Calculated properties

With transition-state theory on HSE06-D3(BJ)//r2SCAN+rVV10, we obtain for the reaction O-H* + HfCpCl3 → O-Hf(C5H5)Cl2* + HCl (HfCpCl3 = trichloro(cyclopentadienyl)hafnium) on beta-Si$_{3}$N$_{4}$ (0001) with 6.0 OH and 6.0 NH groups per nm² (1.50 nm² cell, gas at 10 Pa) (remark: r2SCAN+rVV10 missed its lab check on sticking probabilities; includes a surface proton's move; the slab has a lower form) a log10 of the net rate per site in s⁻¹, ignoring competing reactions (150 °C) of 0.5, a log10 of the net rate per site in s⁻¹, ignoring competing reactions (250 °C) of 0.2, a log10 of the net rate per site in s⁻¹, ignoring competing reactions (350 °C) of -0.1 and a log10 of the net rate per site in s⁻¹, ignoring competing reactions (450 °C) of -0.3. Calculations on gas-phase negative ion formation via e⁻ + SiOFBr → SiOF⁻ + Br with B2GP-PLYP-D3(BJ)//ωB97X-D3(BJ) (remark: not checked against measurements) yield a thermochemical threshold energy at 0 K of 0.77 eV. With transition-state theory on HSE06-D3(BJ)//r2SCAN+rVV10, we obtain for the reaction Ru(tmm)(CO)3 → Ru(tmm)(CO)2* + CO (Ru(tmm)(CO)3 = tricarbonyl(trimethylenemethane)ruthenium) at a full inhibitor layer of butanethiol (bound by BuSH + OH* → C4H9S* + H2O; 3.3 per nm²) on OH-terminated amorphous HfO$_{2}$ (6.7 OH nm⁻²) (1.19 nm² cell, gas at 10 Pa) (remark: not checked against measurements; a structure isn't fully relaxed; from a constrained structure, not a true saddle; one patch of a glass that a learned potential made; with estimated vibrations) a log10 of the rate constant of the reaction from the adsorbed state in s⁻¹ (250 °C) of -25.2. With r2SCAN+rVV10 on rescaled rev-vdW-DF2 geometries, we obtain for substitutional Ru at the Al site 2.7 Å below the Al-terminated γ-TiAl(110) surface (indices of the four-atom cell) (remark: the same calculation in rev-vdW-DF2 missed its lab check on pure metals; the slab may have a lower magnetic state) a substitution energy (Ru taken from solid Ru, Al returned to solid Al) of -0.13 eV and a segregation energy (from the like site 5.5 Å deep, negative if this site is favored) of -0.01 eV. Calculations on H$_\text{i}$ in zinc-blende GeSi with r2SCAN with HSE06 band edges yield a highest stable charge of 1 e and a lowest stable charge of -1 e. Calculations on a Cl atom (bonded to 3 Mo of the surface) of reacted HfCl4 (split into Cl3Hf (on Mo and O) and Cl (on Mo)) on Mo(110)-(2×1) with 0.5 ML of O in threefold hollow sites (coverage 0.89 per nm²) with RPBE ΔSCF on r2SCAN+rVV10 geometries (remark: its lab check passed, but had no case like this; other products may be lower) yield a core-level Cl 2p3/2 binding energy (from the Fermi level, calibrated to one measured line) of 198.89 eV. With r2SCAN+rVV10, we obtain for one Pt atom on free-standing monolayer 1H-MoS2 with three empty S columns about one ring (remark: not checked against measurements; assumes that the spin changes freely; leaving the opening costs more) a barrier to pass through the sheet from where it lands of 0.79 eV. With HSE06 ΔSCF on r2SCAN geometries, we obtain for interstitial C in alpha-quartz SiO2 in P3221 (charge 0, atom: Si with 3 O at 1.61 Å and 1 C at 1.87 Å, 1.9 Å from the defect) (remark: such values missed their lab check; the frozen core may make Si's shifts 10 to 20% too large) a core-level Si 2p binding-energy shift (relative to the perfect crystal) of -0.73 eV. Calculations on gaseous BCl2(dmp) (name: dichloro(3-dimethylaminopropyl)borane) with binary-encounter-Bethe (BEB) theory on Hartree-Fock orbitals with an ωB97M-V threshold (remark: not checked against measurements) yield an electron-impact ionization rate coefficient (Maxwellian electrons, kT = 2 eV) of 4.1e-16 m³/s, an electron-impact ionization rate coefficient (Maxwellian electrons, kT = 3 eV) of 3.7e-15 m³/s, an electron-impact ionization rate coefficient (Maxwellian electrons, kT = 5 eV) of 2.6e-14 m³/s and an electron-impact ionization rate coefficient (Maxwellian electrons, kT = 10 eV) of 1.5e-13 m³/s. Calculations on the gas-phase reaction MoCl5 + HOSiH2OSiH2OH → Mo(OSiH2OSiH2OH)Cl4 + HCl (path: proton relay through the neighboring OH; second reactant: a molecular model of a pair of neighbouring silanols; surface modeled: silica) with transition-state theory with Eckart tunneling on ωB97M-V//ωB97X-D3(BJ) (remark: not checked against measurements; the direct proton transfer may be lower; overstated, as the saddle lies below the reactants) yield a log10 of the reaction probability per collision (100 °C, high-pressure limit) of -5.7, a log10 of the reaction probability per collision (200 °C, high-pressure limit) of -6.1, a log10 of the reaction probability per collision (300 °C, high-pressure limit) of -6.4 and a log10 of the reaction probability per collision (400 °C, high-pressure limit) of -6.6. Calculations on Nb$_\text{Zr}$ in ferroelectric orthorhombic ZrO$_{2}$ with DD-RSH-CAM yield a distance from the Nb atom to its nearest neighbour, O (charge +1) of 1.87 Å, a displacement of the Nb atom from the lattice site (charge +1) of 0.02 Å, a distance from the Nb atom to its nearest neighbour, O (charge 0) of 2.03 Å, a displacement of the Nb atom from the lattice site (charge 0) of 0.04 Å, a distance from the Nb atom to its nearest neighbour, O (charge -1) of 2.13 Å and a displacement of the Nb atom from the lattice site (charge -1) of 0.05 Å. With HISS + transition-state theory with a kT/h prefactor, we obtain for an O vacancy near the interface of Si4O5N2 on Si(001) (0.8 Å into the amorphous Si4O5N2 from interface 1, total charge +1, reaction: among the atoms of Si-H-Si, a step that breaks Si-H and forms N-H) (remark: one path at one site in one model; a more direct path may be much lower; not checked against measurements) a log10 of the zero-point-corrected forward rate per second (at 125 °C) of -29.8, a log10 of the zero-point-corrected forward rate per second (at 400 °C) of -12.1, a log10 of the zero-point-corrected reverse rate per second (at 125 °C) of -8.7 and a log10 of the zero-point-corrected reverse rate per second (at 400 °C) of 0.3. Calculations on the aqueous cleavage of the In-O bond of In(OH)2(H2O)-OZn(OH)(H2O)2 (a cluster model of an oxide of In, Ga, Zn or Sn, such as IGZO or ITO) by H3PO4 (3 further explicit waters, etchant at 1 mol/L, a path on which the metal first binds the new group) with ωB97M-V/SMD//B3LYP-D4 (remark: this method missed its lab check; includes the metal's uptake of water; the metal may hold too few waters; forms with a further bridge, which can be much lower, were left out) yield an electronic energy of the product complex relative to the separated reactants of -138.1 kJ/mol. Calculations on a freestanding (001) thin film (t = 0.59 nm) of NbAs in I4$_{1}$md (4 atomic layers, unlike faces with the top one Nb-terminated, with 8.3 H atoms/nm² adsorbed in an ordered layer on the top face, 300 K, current along the more conductive in-plane <100> axis) with r2SCAN (remark: not checked against measurements; magnetic here, unlike the bulk, perhaps spuriously; functionals differ widely on its moments; very sensitive to the Fermi level) yield a ballistic conductance per width of 2.31 G₀/nm, a ballistic conductance per cross-sectional area of 0.304 ×10¹⁵ S/m², a ratio to the bulk's ballistic conductance per area of 6.02, a ratio to the bulk's conductivity (at the same constant relaxation time) of 4.39, a share of the ballistic conductance in the majority spin channel of 50 % and a ratio to the clean film's ballistic conductance (along the same crystal direction) of 1.00. With rev-vdW-DF2//r2SCAN+rVV10, we obtain for the reaction C4H7O* + H2O → butanal + OH* at a full inhibitor layer of butanal (bound by butanal → C4H7O* + ½ H2; 3.8 per nm²) on clean ruthenium (0001) surface (1.57 nm² cell) (remark: r2SCAN+rVV10 missed its lab check on layers' densities and losses) a transition-state energy (relative to the separated reactants) of 0.17 eV, a reaction energy (from the separated reactants to the adsorbed products) of -0.02 eV, a reaction energy (from the separated reactants to the separated products) of 0.55 eV and a desorption energy of the gaseous product of 0.57 eV. With r2SCAN+rVV10, we obtain for a Cu monomer at a close-packed step on W(110) (remark: this method missed its lab check on barriers; the slab's magnetism may be an artefact) a hopping barrier on the upper terrace of 0.317 eV, a hopping barrier along the step's foot of 0.406 eV, a barrier for descending the step by a hop, from its upper edge of 0.518 eV and a Ehrlich-Schwoebel barrier by a hop (descent saddle less terrace saddle) of 0.302 eV.